r2SCAN+rVV10 gives an inhibitor layer of butylsilane (bound by SiH3(nBu) + H* → SiC4H11* + H2) on non-crystalline HfO₂ with 6.7 surface OH groups per square nanometer (supercell area 1.19 nm², surface density 0.8 molecules per nm²) (remark: one patch of a glass that a learned potential made; this layer may not form) a slab E_HOMO (vacuum level = 0) of -5.91 eV and a slab CBM position on the absolute (vacuum) energy scale of -1.62 eV.